{"compound": "[LaF(H2O)8]²⁺ complex in water", "system": "capped square antiprismatic, singlet", "method": "B3LYP-D4/C-PCM with no outer waters", "length of the La–F bond [Å]": 2.382, "r_min(La–O_water) [Å]": 2.648, "longest La–O(H2O) bond [Å]": 2.750}